First-principles data

a-Al₂O₃ (7.2 OH/nm²), tricarbonyl(cycloheptatriene)molybdenum adsorbed on a full inhibitor layer of butylphosphonic acid (bound by BuPO3H2 + OH* → PC4H10O3* + H2O; 5.4 per nm²), less one molecule per cell,, A = 1.11 nm², P = 10 Pa / transition-state theory on rev-vdW-DF2//r2SCAN+rVV10 (remark: not checked against measurements; one patch of a glass that a learned potential made; the reference layer relaxed to a lower form; the slab has a lower form; with estimated vibrations) / log10 of the equilibrium fractional coverage by the intact molecule at 250 °C, ignoring reactions: -8.3
Fe–Re pair (neutral atoms, isolated), lowest-lying state found, measured from the free-atom dissociation limit / scalar-relativistic r2SCAN (remark: not checked against measurements; lacks spin-orbit coupling, which matters here) / interaction energy at a separation of 1.6 Å: 2.134 eV / interaction energy at a separation of 1.8 Å: -0.400 eV / interaction energy at a separation of 2 Å: -1.309 eV
4H-carborundum (P6₃mc), Na interstitial, at the global minimum of its migration energy profile / DFT-r2SCAN (remark: not checked against measurements) / relaxation volume in charge state +1 with the Fermi level at the valence band maximum: 11.4 Å3 / V_rel (q = +1, EF = CBM): 11.8 Å3
clean TiN(100) surface with an adsorbed Mo_4 cluster, minimum-energy piled-up or vertical arrangement / r2SCAN+rVV10 / smallest Mo-Mo separation within the cluster: 2.36 Å / shortest distance to a surface N atom: 2.00 Å / overall charge state of the cluster from Bader charge analysis: 0.20 e / ms of the cluster (Hirshfeld, net): 1.3 μ_B / cluster/support interaction energy with the isolated cluster kept at its adsorbed geometry (positive for attraction): 6.52 eV
Si₄O₅N₂ glass, one NH3 molecule, saddle point at a single cell's diffusion bottleneck, whose center is 2.31 Å from the closest atom of the guest-free glass, closest contact d(H–O) = 1.96 Å / r2SCAN+rVV10 (remark: a learned potential made the glass; one of the path's saddles is unconfirmed, so the barrier may be too low) / q_Bader(molecule): 0.00 e / greatest distance between bonded atoms of the molecule: 1.016 Å / max. glass-atom displacement: 0.28 Å / strain energy E_strain of the host glass: 0.28 eV
Cl at the coincidence-site interface joining Mo(001) to TiN(001), one solute per 0.79 nm² of interface, lattice-matched at 8:9 surface cells with a 45° twist, mismatch strain of -0.7% and -0.7% taken up by TiN / DFT-PBEsol (remark: the same calculation in r2SCAN missed its lab check; an idealized interface, with no sites tried inside the TiN) / Rice-Wang strengthening energy per solute atom (positive = strengthening, negative = embrittling), solute remaining on the TiN surface: -2.27 eV
F dopant at the O site of amorphous In-Zn-O with cation ratio In:Zn = 1:5, O site, d(O–Zn) = 1.93, 1.99, 2.04, 2.07 Å in the pristine structure / HSE06 (relaxed in HSE06) (remark: a learned potential made the glass; not checked against measurements; one site in one model; in a larger cell the conduction band may take its electrons) / Ec − ε(1+/1-): -1.12 eV
gas-phase reaction MoOBr₂⁻ → MoOBr⁻ + Br / ωB97M-V//ωB97X-D3(BJ) (remark: not checked against measurements; a ground state's spin is unsure) / reaction energy for dissociation at 0 K: 4.47 eV